- low-density a-InGaZnO4 model with ρ = 5.24 g·cm⁻³, O atom (bonded to 1 In and 2 Ga; 3.71 Å from the defect) at interstitial H (charge -1; as a hydroxyl; nearest metals Zn at 2.5 Å, Ga at 2.5 Å, In at 2.6 Å, In at 2.7 Å and Zn at 3.0 Å): DFT-r2SCAN (remark: not checked against measurements; a learned potential made the glass; metals trap two of the electrons, and in HSE06 such forms are almost never as stable as charge +1; includes a lasting rearrangement of the glass; without the cell's charged background, about 0.2 eV higher per unit of positive charge; with the core hole its sign may differ) ΔEB(O 1s, initial state) with respect to the pristine-film O average 0.07 eV, initial-state oxygen 1s core-electron binding energy minus that of the same atom without the defect -0.16 eV